Crystal, Symmetry, Case, Functional, Remark, Result
4H-SiC, P63mc, "Al on Si's site next to B on Si's site, in its lowest form at each charge", HSE06, the pair may not be bound; its two charges lie on unlike sites or axes; not checked against measurements, thermodynamic transition level ε(-1/-2) relative to the valence band maximum at a hydrostatic volumetric strain of -1.5% 0.965 eV; thermodynamic transition level ε(-1/-2) relative to the valence band maximum at a hydrostatic volumetric strain of +1.5% 1.069 eV; (-1/-2) charge transition level above the VBM at +2% biaxial strain in the (001) plane 1.125 eV; ε(-1/-2) − E_VBM for the lowest-energy orientation under [100] uniaxial stress at -1% strain 0.940 eV; ε(-1/-2) − E_VBM for the lowest-energy orientation under [100] uniaxial stress at +1% strain 1.032 eV
α-quartz SiO2, -, "lithium-nitrogen pair (Li_{i}–N_{O}), ground-state configuration in each charge state", HSE06, the supercell may bias an open shell's anisotropy; not checked against measurements, thermodynamic transition level ε(+1/0) relative to the valence band maximum at a hydrostatic volumetric strain of -1.5% 2.315 eV; thermodynamic transition level ε(+1/0) relative to the valence band maximum at a hydrostatic volumetric strain of +1.5% 2.281 eV; (+1/0) charge transition level above the VBM at -2% biaxial strain in the (001) plane 2.350 eV; (+1/0) charge transition level above the VBM at +2% biaxial strain in the (001) plane 2.220 eV; ε(+1/0) − E_VBM for the lowest-energy orientation under [100] uniaxial stress at -1% strain 2.315 eV; ε(+1/0) − E_VBM for the lowest-energy orientation under [100] uniaxial stress at +1% strain 2.274 eV
wurtzite AlN, #186, "zirconium-titanium pair (Zr_{Al}–Ti_{Al}), ground-state configuration in each charge state", HSE06, not checked against measurements, thermodynamic transition level ε(+1/0) relative to the valence band maximum at a hydrostatic volumetric strain of -1.5% 4.080 eV; thermodynamic transition level ε(+1/0) relative to the valence band maximum at a hydrostatic volumetric strain of +1.5% 4.067 eV; (+1/0) charge transition level above the VBM at -2% biaxial strain in the (001) plane 4.358 eV; (+1/0) charge transition level above the VBM at +2% biaxial strain in the (001) plane 3.799 eV; ε(+1/0) − E_VBM for the lowest-energy orientation under [100] uniaxial stress at -1% strain 4.132 eV; ε(+1/0) − E_VBM for the lowest-energy orientation under [100] uniaxial stress at +1% strain 4.032 eV
zinc-blende AlAs, -, "iron-on-aluminum substitution (Fe_{Al}), ground-state configuration in each charge state", HSE06, a doubtful electronic state; not checked against measurements, thermodynamic transition level ε(0/-1) relative to the valence band maximum at a hydrostatic volumetric strain of -1.5% 0.827 eV; thermodynamic transition level ε(0/-1) relative to the valence band maximum at a hydrostatic volumetric strain of +1.5% 0.792 eV; (0/-1) charge transition level above the VBM at -2% biaxial strain in the (001) plane 0.744 eV; (0/-1) charge transition level above the VBM at +2% biaxial strain in the (001) plane 0.648 eV; ε(0/-1) − E_VBM under [110] uniaxial stress at -1% strain 0.758 eV; ε(0/-1) − E_VBM under [110] uniaxial stress at +1% strain 0.772 eV
ferroelectric orthorhombic HfO2, -, "titanium-strontium pair (Ti_{Hf}–Sr_{Hf}), ground-state configuration in each charge state", HSE06, the pair may not be bound; the supercell may bias an open shell's anisotropy; its two charges lie on unlike sites or axes; not checked against measurements, thermodynamic transition level ε(-2/-3) relative to the valence band maximum at a hydrostatic volumetric strain of -1.5% 4.250 eV; thermodynamic transition level ε(-2/-3) relative to the valence band maximum at a hydrostatic volumetric strain of +1.5% 4.090 eV; (-2/-3) charge transition level above the VBM at -2% biaxial strain in the (001) plane 4.264 eV; (-2/-3) charge transition level above the VBM at +2% biaxial strain in the (001) plane 4.114 eV; ε(-2/-3) − E_VBM under [100] uniaxial stress at -1% strain 4.155 eV; ε(-2/-3) − E_VBM under [100] uniaxial stress at +1% strain 4.173 eV
beta-Ga2O3, C2/m, "Be on Ga's site next to Sn on Ga's site, in its lowest form at each charge", HSE06, the supercell may bias an open shell's anisotropy; not checked against measurements, thermodynamic transition level ε(+1/0) relative to the valence band maximum at a hydrostatic volumetric strain of -1.5% 0.813 eV; thermodynamic transition level ε(+1/0) relative to the valence band maximum at a hydrostatic volumetric strain of +1.5% 0.839 eV; (+1/0) charge transition level above the VBM at -2% biaxial strain in the (001) plane 0.875 eV; (+1/0) charge transition level above the VBM at +2% biaxial strain in the (001) plane 0.702 eV; ε(+1/0) − E_VBM under [100] uniaxial stress at -1% strain 0.854 eV; ε(+1/0) − E_VBM under [100] uniaxial stress at +1% strain 0.805 eV
Cu2O, #224, "nitrogen-nitrogen pair (N_{O}–N_{O}), ground-state configuration in each charge state", HSE06, the spin is unsure; the supercell may bias an open shell's anisotropy; not checked against measurements, "thermodynamic transition level ε(+1/0) relative to the valence band maximum at a hydrostatic volumetric strain of -1.5% 0.098 eV; thermodynamic transition level ε(+1/0) relative to the valence band maximum at a hydrostatic volumetric strain of +1.5% 0.102 eV; (+1/0) transition level above the valence band maximum under -2% biaxial (001) in-plane strain, for the lowest-energy orientation 0.085 eV; (+1/0) transition level above the valence band maximum under +2% biaxial (001) in-plane strain, for the lowest-energy orientation 0.054 eV; ε(+1/0) − E_VBM for the lowest-energy orientation under [110] uniaxial stress at -1% strain 0.084 eV; ε(+1/0) − E_VBM for the lowest-energy orientation under [110] uniaxial stress at +1% strain 0.090 eV"
zinc-blende GaP, -, "oxygen-magnesium pair (O_{P}–Mg_{Ga}), ground-state configuration in each charge state", HSE06, not checked against measurements, "thermodynamic transition level ε(0/-1) relative to the valence band maximum at a hydrostatic volumetric strain of -1.5% 1.695 eV; thermodynamic transition level ε(0/-1) relative to the valence band maximum at a hydrostatic volumetric strain of +1.5% 1.600 eV; (0/-1) transition level above the valence band maximum under -2% biaxial (001) in-plane strain, for the lowest-energy orientation 1.524 eV; (0/-1) transition level above the valence band maximum under +2% biaxial (001) in-plane strain, for the lowest-energy orientation 1.389 eV; ε(0/-1) − E_VBM for the lowest-energy orientation under [110] uniaxial stress at -1% strain 1.562 eV; ε(0/-1) − E_VBM for the lowest-energy orientation under [110] uniaxial stress at +1% strain 1.552 eV"